Calculated properties

Crystal	Space group	System	Theory	Result
Ca3GaAs3	Pnma	-	DFT-r2SCAN	bulk modulus 50 GPa
rhombohedral AgAsSe₂	R3̄m, no. 166	-	r²SCAN+rVV10, from the Fermi surface	mean plasma frequency 0.35 eV
tetragonal V₅Ru₂Os	I4/mmm, no. 139	(103) face	r²SCAN+rVV10	surface energy 3.53 J/m²
hexagonal MgNi₃Si₂	P6/mmm, no. 191	-	DFT-r2SCAN	volume 12.8 Å³ per atom
BaCuO2(O2)	P-1	-	r²SCAN+U	shear modulus 17 GPa; Young's modulus 46 GPa
orthorhombic La₂NiZn	Amm2, no. 38	-	DFT-r2SCAN	net moment 0.00 μB per atom
cubic Fe₇Ir	Im3̄m, no. 229	-	DFT-r2SCAN	energy of formation -0.10 eV per atom
rhombohedral Zr₅C₃As₂	R3̄m, no. 166	-	DFT-r2SCAN	shear modulus 116 GPa; Young's modulus 286 GPa
trigonal MgBe₂P₂	P3̄m1, no. 164	-	BSE on r²SCAN	linear dichroism of the Be K edge 2.15 Mb; depth of the Be K edge's first peak under the conduction band by the Bethe-Salpeter equation -0.9 eV
tetragonal MgNiO₂	P4/mmm, no. 123	-	r²SCAN+U	largest atomic moment 1.65 μB; magnetisation 0.00 T; lead of parallel spins over the best other order -129 meV per magnetic atom
monoclinic K₄CdO₃	Cc, no. 9	-	TASK	calculated band gap 2.97 eV
monoclinic Ca₂NdTaO₆	P2₁, no. 4	-	DFT-r2SCAN	energy of formation -3.43 eV per atom